Computed values

DD-PBE0 on HSE06 geometries run on monoclinic HfO2 in P21/c, Al on Hf's site next to Ta on Hf's site, charge +1, spin 1/2, about C1 symmetry, nucleus: Al with 6 O at 1.84 to 2.10 Å, part of the defect, 2.08 Å from the atom with the most spin (remark: a lower, rearranged state exists) finished: atomic spin population (Voronoi partitioning) = -0.008 electrons
DD-PBE0 on HSE06 geometries run on diamond cubic Si in No. 227, gold on a lattice site complexed with an interstitial vanadium atom, charge -1, spin 3/2, about C3v symmetry, nucleus: Si with 4 Si at 2.35 to 2.36 Å, 6.09 Å from the atom with the most spin, mean of 6 alike (remark: sensitive to the k-mesh) finished: atomic spin population (Voronoi partitioning) = -0.006 electrons